Simulation summary

Q: What does r2SCAN meta-GGA give for Sc2GaAlN4 (P4/mmm)?
A: The hole effective mass (harmonic mean over directions) is 0.306 m0.

Task: estimate the r2SCAN meta-GGA result for CsCuCdSe2 (Cmme).
Answer: hole effective mass (harmonic mean over directions) 1.227 m0

Task: estimate the GGA-PBEsol result for InAl3BP5 (R3m) (remark: doubtful: the gap is so narrow that the bands may be inverted).
Answer: hole effective mass (harmonic mean over directions) 0.332 m0

Task: estimate the rMGGAC result for Cs2ZrBr6 (P-3m1) (remark: doubtful).
Answer: hole effective mass (harmonic mean over directions) 2.095 m0

Q: What does GGA-PBEsol give for KSrBi (F-43m) (remark: doubtful)?
A: The hole effective mass (harmonic mean over directions) is 1.002 m0.

Task: estimate the WC result for Rb2Mg2PSb (P4mm).
Answer: hole effective mass (harmonic mean over directions) 0.534 m0

Q: What does r2SCAN meta-GGA give for Mg2PbSeS2 (C2/m)?
A: The hole effective mass (harmonic mean over directions) is 0.412 m0, the maximum phonon frequency at Γ (simulation cell) is 332.0 cm⁻¹ and the energy of mixing ΔE_mix (reference states: Mg2PbS3 and Mg2PbSe3, both in space group P-3m1) is 6.226 meV per atom.

Q: What does r2SCAN meta-GGA give for LiZn2GaSe4 (I-42m)?
A: The hole effective mass (harmonic mean over directions) is 0.421 m0.